Calculated properties

| Crystal | System | Theory | Remark | Bond length Mo-H [Å] | Shortest bond length Mo-Mo [Å] | Longest bond length Mo-Mo [Å] |
|---|---|---|---|---|---|---|
| bare (110)-oriented molybdenum surface | surface Mo atom (bonded to H and 10 Mo; level with the adsorbate-free surface's top heavy atom; one of 6 alike) beside reacted GeH4 (split into GeH (on Mo) and 3 × H (on Mo)), areal coverage of 0.89 per square nanometer | r2SCAN+rVV10 | other products may be lower | 2.03 | 2.66 | 3.15 |